Computed values

When hexagonal ClKNNb in P-6m2 is calculated with DFT-PBEsol (remark: doubtful: the k-mesh, or the interpolation on it, may be too coarse), the DOS within ~0.2 eV of E<sub>F</sub> is 0.546 states/eV per atom.

When face-centered cubic elemental tantalum is calculated with DFT-PBEsol, the DOS within ~0.2 eV of E<sub>F</sub> is 1.200 states/eV per atom and the mean Fermi velocity ⟨v<sub>F</sub>⟩ is 5.716 10⁵ m/s.

When PdPtSbSn in P3m1 (on the lattice of PdPtSbBi) is calculated with DFT-PBEsol, the DOS within ~0.2 eV of E<sub>F</sub> is 0.457 states/eV per atom and the mean Fermi velocity ⟨v<sub>F</sub>⟩ is 7.112 10⁵ m/s.

We ran DFT-PBEsol on an isolated sheet of tantalum(IV) selenide and found that its DOS within ~0.2 eV of E<sub>F</sub> is 0.611 states/eV per atom.

We ran DFT-r2SCAN on trigonal calcium disilicide in P-3m1 (lattice fixed to that of BaSi<sub>2</sub>) and found that its DOS within ~0.2 eV of E<sub>F</sub> is 0.149 states/eV per atom.

We ran rSCAN on lithium-intercalated graphite (C<sub>6</sub>Li) (+3% equibiaxial strain in (0001)) and found that its DOS within ~0.2 eV of E<sub>F</sub> is 0.154 states/eV per atom, its strain energy per atom is 47.07 meV atom⁻¹ and its half-trace of the in-plane stress tensor (compression negative) is 29.29 GPa.

When hexagonal SbSe<sub>4</sub>Ta in P-6m2 (-2% equibiaxial strain in (0001)) is calculated with PBE+D3(BJ), the DOS within ~0.2 eV of E<sub>F</sub> is 0.618 states/eV per atom, the strain energy per atom is 9.666 meV atom⁻¹ and the half-trace of the in-plane stress tensor (compression negative) is -3.378 GPa.

We ran DFT (LDA) on rhombohedral CoO<sub>6</sub>RuV<sub>2</sub> in R3 and found that its DOS within ~0.2 eV of E<sub>F</sub> is 0.609 states/eV per atom, its spin polarization near the Fermi level is 82.89 % and its largest single-site spin moment (m<sub>max</sub>) is 1.207 μ_B.

We ran DFT-PBE on L10 AgAu in P4/mmm and found that its DOS within ~0.2 eV of E<sub>F</sub> is 0.245 states/eV per atom and its mean Fermi velocity ⟨v<sub>F</sub>⟩ is 11.47 10⁵ m/s.

When BaSrPb2O6 in P4/mmm is calculated with DFT-r2SCAN (remark: doubtful), the DOS within ~0.2 eV of E<sub>F</sub> is 0.052 states/eV per atom.

We ran DFT-r2SCAN on hcp elemental iron (+3.38% [1-100]/[11-20] shear strain) and found that its DOS within ~0.2 eV of E<sub>F</sub> is 1.116 states/eV per atom and its mean Fermi velocity ⟨v<sub>F</sub>⟩ is 3.963 10⁵ m/s.

We ran DFT-PBE on Ag2BaSnS4 in C2/m (remark: doubtful) and found that its DOS within ~0.2 eV of E<sub>F</sub> is 0.251 states/eV per atom.

We ran DFT (LDA) on monoclinic Fe<sub>2</sub>MnNi<sub>3</sub> in P2/m (-0.75% equibiaxial strain in (001)) and found that its DOS within ~0.2 eV of E<sub>F</sub> is 1.182 states/eV per atom, its spin polarization near the Fermi level is 22.32 % and its largest single-site spin moment (m<sub>max</sub>) is 2.243 μ_B.

When CoAl in P213 (+1.2% biaxial strain in the (111) plane) is calculated with DFT-PBEsol, the DOS within ~0.2 eV of E<sub>F</sub> is 0.806 states/eV per atom, the strain energy per atom is 3.161 meV atom⁻¹ and the half-trace of the in-plane stress tensor (compression negative) is 3.546 GPa.

We ran DFT (LDA) on Ga4N in P-43m and found that its DOS within ~0.2 eV of E<sub>F</sub> is 0.473 states/eV per atom.

We ran DFT-PBE on hexagonal copper monoxide in P6<sub>3</sub>mc and found that its DOS within ~0.2 eV of E<sub>F</sub> is 1.121 states/eV per atom and its mean Fermi velocity ⟨v<sub>F</sub>⟩ is 2.275 10⁵ m/s.

We ran DFT-PBE on 3C-metallic silver and found that its DOS within ~0.2 eV of E<sub>F</sub> is 0.277 states/eV per atom.

We ran DFT-PBEsol on AuNi3 in Pm-3m and found that its DOS within ~0.2 eV of E<sub>F</sub> is 1.756 states/eV per atom, its mean Fermi velocity ⟨v<sub>F</sub>⟩ is 2.135 10⁵ m/s, its spin polarization near the Fermi level is -78.34 % and its largest single-site spin moment (m<sub>max</sub>) is 0.565 μ_B.

We ran r²SCAN+rVV10 on orthorhombic AsCuIP in Pmm2 and found that its DOS within ~0.2 eV of E<sub>F</sub> is 0.353 states/eV per atom and its mean Fermi velocity ⟨v<sub>F</sub>⟩ is 7.478 10⁵ m/s.

When tetragonal HfMnO<sub>6</sub>Sr<sub>2</sub> in P4/mmm (initially P4/mmm) is calculated with DFT-PBEsol (remark: not the ground state; doubtful), the DOS within ~0.2 eV of E<sub>F</sub> is 0.143 states/eV per atom and the spin polarization near the Fermi level is 94.78 %.

We ran DFT-PBE on tetragonal BaGe<sub>2</sub>O<sub>6</sub>Pb in P4/mmm (lattice fixed to that of BaPbSn<sub>2</sub>O<sub>6</sub>) (remark: doubtful) and found that its DOS within ~0.2 eV of E<sub>F</sub> is 0.184 states/eV per atom.

We ran TPSS on breithauptite (nickel monoantimonide) in P6<sub>3</sub>/mmc (+1.5% equibiaxial strain in (0001)) and found that its DOS within ~0.2 eV of E<sub>F</sub> is 0.603 states/eV per atom and its mean Fermi velocity ⟨v<sub>F</sub>⟩ is 6.024 10⁵ m/s.

We ran DFT-PBEsol on B11 AgTi in P4/nmm (+0.75% uniaxial strain parallel to [001]) and found that its DOS within ~0.2 eV of E<sub>F</sub> is 0.513 states/eV per atom, its mean Fermi velocity ⟨v<sub>F</sub>⟩ is 3.484 10⁵ m/s, its strain energy per atom is 0.248 meV atom⁻¹ and its σ<sub>uniaxial</sub> (tensile > 0) is 0.611 GPa.

We ran DFT-PBEsol on trigonal ordered PbS<sub>0.25</sub>Se<sub>0.5</sub>Te<sub>0.25</sub> in P3m1 (lattice fixed to that of Hg<sub>4</sub>SSe<sub>2</sub>Te) and found that its DOS within ~0.2 eV of E<sub>F</sub> is 0.421 states/eV per atom.